Simulation summary

crystal & system & functional & remark & total outer-water charge (IAO) [e] \\
\hline
aqueous [Ru(NH$_{3}$)$_{4}$(H$_{2}$O)$_{2}$]4+ complex & octahedral, triplet & ωB97M-V/SMD//B3LYP-D4 with 12 explicit outer waters & a species often fell apart among outer waters & 0.97 \\
[Fe(C$_{3}$H$_{4}$N$_{2}$)$_{2}$(OH)(H$_{2}$O)$_{3}$]²⁺ complex in water & octahedral, sextet, ligand bound by 2 ring N, protonated at ring N ×2; ligand, in any protonation state: pyrazole & ωB97M-V/SMD//B3LYP-D4 with 12 explicit outer waters & - & 0.47 \\
aqueous-phase [WCl(OH)$_{3}$(H$_{2}$O)$_{2}$] & octahedral, triplet & ωB97M-V/SMD//B3LYP-D4 with 12 explicit outer waters & - & 0.13 \\
aqueous species Ta(C$_{4}$H$_{3}$O$_{5}$)(OH)$_{3}$⁻ & octahedral, singlet, ligand bound by 1 alcohol O and 2 carboxyl O; ligand, in any protonation state: L-malate & ωB97M-V/SMD//B3LYP-D4 with 12 explicit outer waters & - & -0.16 \\